Calculated properties

r2SCAN predicts that Ba3Lu2O5F2 [No. 139] has an electrons per atom (filled shells, O 2p) of 5.1, a band centre from the valence band top (filled shells, O 2p) of -1.79 eV, an electrons per atom (filled shells, F 2p) of 5.8 and a band centre from the valence band top (filled shells, F 2p) of -4.35 eV.
r2SCAN gives TaW2Mo [No. 216] an electrons per atom (filled shells, Ta 5d) of 4.0, a band centre from the Fermi level (filled shells, Ta 5d) of -2.47 eV, an electrons per atom (filled shells, W 5d) of 4.9, a band centre from the Fermi level (filled shells, W 5d) of -2.60 eV, an electrons per atom (filled shells, Mo 4d) of 5.3 and a band centre from the Fermi level (filled shells, Mo 4d) of -2.51 eV.
r2SCAN gives CsHgAlF6 [No. 74] an electrons per atom (filled shells, Cs 5p) of 6.0, a band centre from the valence band top (filled shells, Cs 5p) of -5.05 eV, an electrons per atom (filled shells, Hg 5d) of 9.9, a band centre from the valence band top (filled shells, Hg 5d) of -3.74 eV, an electrons per atom (filled shells, Al 3p) of 0.5 and a band centre from the valence band top (filled shells, Al 3p) of -4.20 eV.
r2SCAN gives La12ZrIn3 [No. 123] an electrons per atom (filled shells, La 5d) of 2.3, a band centre from the Fermi level (filled shells, La 5d) of -1.02 eV, an electrons per atom (filled shells, La 4f) of 0.1, a band centre from the Fermi level (filled shells, La 4f) of -0.69 eV, an electrons per atom (filled shells, Zr 4d) of 2.8 and a band centre from the Fermi level (filled shells, Zr 4d) of -0.82 eV.
r2SCAN+rVV10 predicts that Ba4Bi2O [No. 107] has an electrons per atom (filled shells, O 2p) of 5.3 and a band centre from the valence band top (filled shells, O 2p) of -2.95 eV.
r2SCAN+rVV10 predicts that C12H8CuN10 [P21/c] has an electrons per atom (filled shells, H 1s) of 0.7 and a band centre from the valence band top (filled shells, H 1s) of -6.34 eV.
r2SCAN+rVV10 gives RaGa2Te4 [No. 97] an electrons per atom (filled shells, Ga 4s) of 1.1, a band centre from the valence band top (filled shells, Ga 4s) of -6.38 eV, an electrons per atom (filled shells, Ga 4p) of 1.9, an electrons per atom (filled shells, Te 5s) of 1.7, a band centre from the valence band top (filled shells, Te 5s) of -10.25 eV and an electrons per atom (filled shells, Te 5p) of 4.6.
r2SCAN predicts that Y3CoGe7 [No. 38] has an electrons per atom (filled shells, Y 4d) of 2.2, a band centre from the Fermi level (filled shells, Y 4d) of -2.91 eV, an electrons per atom (filled shells, Co 3d) of 8.0, a band centre from the Fermi level (filled shells, Co 3d) of -1.99 eV, an electrons per atom (filled shells, Ge 4s) of 1.4 and a band centre from the Fermi level (filled shells, Ge 4s) of -8.54 eV.
r2SCAN+rVV10 predicts that AlGeSe3 [P-31m] has an electrons per atom (filled shells, Al 3p) of 1.7, an electrons per atom (filled shells, Ge 4s) of 1.3, a band centre from the valence band top (filled shells, Ge 4s) of -9.08 eV, an electrons per atom (filled shells, Ge 4p) of 2.4, an electrons per atom (filled shells, Se 4p) of 4.4 and a band centre from the valence band top (filled shells, Se 4p) of -2.47 eV.
r2SCAN gives Y2Rh3Pt [No. 166] an electrons per atom (filled shells, Y 4d) of 2.0, a band centre from the Fermi level (filled shells, Y 4d) of -2.80 eV, an electrons per atom (filled shells, Rh 4d) of 8.3, a band centre from the Fermi level (filled shells, Rh 4d) of -2.62 eV, an electrons per atom (filled shells, Pt 5d) of 8.9 and a band centre from the Fermi level (filled shells, Pt 5d) of -3.92 eV.
r2SCAN gives CrFe2Pt8 [C2/m] an electrons per atom (filled shells, Cr 3d) of 4.8, a band centre from the Fermi level (filled shells, Cr 3d) of -2.18 eV, an electrons per atom (filled shells, Fe 3d) of 6.4, a band centre from the Fermi level (filled shells, Fe 3d) of -3.92 eV, an electrons per atom (filled shells, Pt 5d) of 9.0 and a band centre from the Fermi level (filled shells, Pt 5d) of -3.61 eV.
r2SCAN+rVV10 predicts that BaAgScTe3 [P21/m] has an electrons per atom (filled shells, Te 5s) of 1.8, a band centre from the valence band top (filled shells, Te 5s) of -10.92 eV, an electrons per atom (filled shells, Te 5p) of 4.9 and a band centre from the valence band top (filled shells, Te 5p) of -2.43 eV.
r2SCAN predicts that Y2RuAu [No. 123] has an electrons per atom (filled shells, Y 4d) of 2.1, a band centre from the Fermi level (filled shells, Y 4d) of -2.35 eV, an electrons per atom (filled shells, Ru 4d) of 7.5, a band centre from the Fermi level (filled shells, Ru 4d) of -1.89 eV, an electrons per atom (filled shells, Au 5d) of 9.6 and a band centre from the Fermi level (filled shells, Au 5d) of -5.11 eV.
r2SCAN predicts that Sc7BiP5 [No. 63] has an electrons per atom (filled shells, P 3p) of 4.1 and a band centre from the Fermi level (filled shells, P 3p) of -3.16 eV.
r2SCAN gives Zr3NiPtAuAl3 [No. 174] an electrons per atom (filled shells, Zr 4d) of 3.0, a band centre from the Fermi level (filled shells, Zr 4d) of -2.33 eV, an electrons per atom (filled shells, Ni 3d) of 8.8, a band centre from the Fermi level (filled shells, Ni 3d) of -2.42 eV, an electrons per atom (filled shells, Pt 5d) of 8.8 and a band centre from the Fermi level (filled shells, Pt 5d) of -4.25 eV.
r2SCAN predicts that Pd2PtSn4 [No. 12] has an electrons per atom (filled shells, Sn 5p) of 2.5 and a band centre from the Fermi level (filled shells, Sn 5p) of -3.34 eV.